Within DFT-PBEsol, Re3Fe2Co3 (space group Pm) is found to have a mean bond length between the Re site and its 12 nearest neighbours of 2.630 angstrom.